{"compound": "hexagonal Pd2Ge", "space_group": "P-62m", "system": "-2% (0001) biaxial strain", "method": "r2SCAN", "density of states within about 0.2 eV of the Fermi energy [states/eV per atom]": 0.212, "energy difference ΔE with respect to the unstrained lattice [meV/atom]": 5.361, "average of the two in-plane principal stresses (tension taken as positive) [GPa]": -2.685}
{"compound": "Rb2SrCd2O4", "space_group": "C2/m", "method": "PBEsol", "volume [Å^3/atom]": 20}